Calculated properties

PtN2 (Pa-3); r²SCAN; formation energy per atom 0.35 eV per atom
Nd5GeS4 (I4/m); r2SCAN+rVV10; formation energy per atom -2.13 eV per atom
Bi2InO4F (I-4m2); r²SCAN; formation energy per atom -1.63 eV per atom
Tm2GaGe (P21/m); r²SCAN; formation energy per atom -0.89 eV per atom
Ca3GaAs3 (Pnma); r²SCAN; formation energy per atom -1.20 eV per atom
FeSb2O6 (P42/mnm); r²SCAN; formation energy per atom -1.55 eV per atom
Zr36AuGe17N18 (P-6m2); r²SCAN; formation energy per atom -1.27 eV per atom
Fe10OF19 (Amm2); r2SCAN+U; formation energy per atom -2.48 eV per atom
LaHf3N5 (Cmcm); r2SCANh; formation energy per atom -1.91 eV per atom
ZrTa3N6 (P21/m); GGA-PBEsol; formation energy per atom -1.31 eV per atom
TiSn15H64 (P1); rev-vdW-DF2; formation energy per atom 0.26 eV per atom
Ga3SiCN3 (Pm); r2SCAN+rVV10; formation energy per atom -0.63 eV per atom
Ce2Ru3Ir3B4 (P2/m); r²SCAN; formation energy per atom -0.69 eV per atom
9R perovskite barium metasilicate; r²SCAN; formation energy per atom -2.99 eV per atom; vs lab value: BaSiO3 (P212121): formation enthalpy = -1597 kJ/mol (298 K)
spinel cadmium cobaltite; r2SCAN+rVV10; formation energy per atom -1.36 eV per atom
SnTe2 (I4/mcm); r2SCAN+rVV10; formation energy per atom -0.11 eV per atom